Simulation summary

tetragonal SiS2 | PBEsol on HSE06 bands with spin–orbit coupling | basal-plane hole mobility at 300 K 23.24 cm² V⁻¹ s⁻¹ | hole mobility μ_h along [001] at 300 K 22.97 cm² V⁻¹ s⁻¹ | 300 K mobility of holes in the loading direction 23.24 cm² V⁻¹ s⁻¹ | μ_p (⊥ stress, avg., 300 K) 23.10 cm² V⁻¹ s⁻¹
ZnBeS2 in P3m1, trigonal | PBEsol on HSE06 bands with spin–orbit coupling | basal-plane hole mobility at 300 K 56.05 cm² V⁻¹ s⁻¹ | hole mobility μ_h along [001] at 300 K 35.17 cm² V⁻¹ s⁻¹ | 300 K mobility of holes in the loading direction 56.05 cm² V⁻¹ s⁻¹ | μ_p (⊥ stress, avg., 300 K) 45.61 cm² V⁻¹ s⁻¹
w-BN in P63mc | PBEsol on HSE06 bands with spin–orbit coupling | basal-plane hole mobility at 300 K 561.9 cm² V⁻¹ s⁻¹ | hole mobility μ_h along [001] at 300 K 349.3 cm² V⁻¹ s⁻¹ | 300 K mobility of holes in the loading direction 561.9 cm² V⁻¹ s⁻¹ | μ_p (⊥ stress, avg., 300 K) 455.6 cm² V⁻¹ s⁻¹ [measured: BN (cubic, F-43m): hole mobility 500 cm²/(V s) (300 K), hole mobility 500 cm²/(V s) (5e+18 carriers per cm³, Hall mobility, p-type), hole mobility 500 cm²/(V s) (300 K, p-type, acceptor concentration 5e18 cm-3)]
wurtzite AlN in P63mc | PBEsol on HSE06 bands with spin–orbit coupling | basal-plane hole mobility at 300 K 27.80 cm² V⁻¹ s⁻¹ | hole mobility μ_h along [001] at 300 K 163.2 cm² V⁻¹ s⁻¹ | 300 K mobility of holes in the loading direction 163.2 cm² V⁻¹ s⁻¹ | μ_p (⊥ stress, avg., 300 K) 27.80 cm² V⁻¹ s⁻¹ [measured: hole mobility 14 cm²/(V s) (wurtzite, highest value), hole mobility 14 cm²/(V s) (298 K), hole mobility 14 cm²/(V s) (wurtzite, 300 K, intrinsic)]
Al2CO in P-4m2, tetragonal | PBEsol on HSE06 bands with spin–orbit coupling | basal-plane hole mobility at 300 K 86.78 cm² V⁻¹ s⁻¹ | hole mobility μ_h along [001] at 300 K 11.35 cm² V⁻¹ s⁻¹ | hole mobility at 300 K averaged over directions in the strained plane 86.78 cm² V⁻¹ s⁻¹ | hole mobility μ_h normal to the plane of strain at 300 K 11.35 cm² V⁻¹ s⁻¹
3R-InSe | PBEsol on HSE06 bands with spin–orbit coupling | basal-plane hole mobility at 300 K 41.16 cm² V⁻¹ s⁻¹ | hole mobility μ_h along [001] at 300 K 297.9 cm² V⁻¹ s⁻¹ | 300 K mobility of holes in the loading direction 41.16 cm² V⁻¹ s⁻¹ | μ_p (⊥ stress, avg., 300 K) 169.5 cm² V⁻¹ s⁻¹ [measured: InSe (phase not stated): hole mobility 5 cm²/(V s)]
B3As2Sb in I-4m2, tetragonal | PBEsol on HSE06 bands with spin–orbit coupling | basal-plane hole mobility at 300 K 4504 cm² V⁻¹ s⁻¹ | hole mobility μ_h along [001] at 300 K 4981 cm² V⁻¹ s⁻¹ | hole mobility at 300 K averaged over directions in the strained plane 4504 cm² V⁻¹ s⁻¹ | hole mobility μ_h normal to the plane of strain at 300 K 4981 cm² V⁻¹ s⁻¹
ordered CdS0.5Se0.5 in R3m, rhombohedral | PBEsol on HSE06 bands with spin–orbit coupling (remark: doubtful) | basal-plane hole mobility at 300 K 69.61 cm² V⁻¹ s⁻¹ | hole mobility μ_h along [001] at 300 K 17.83 cm² V⁻¹ s⁻¹ | hole mobility at 300 K averaged over directions in the strained plane 69.61 cm² V⁻¹ s⁻¹ | hole mobility μ_h normal to the plane of strain at 300 K 17.83 cm² V⁻¹ s⁻¹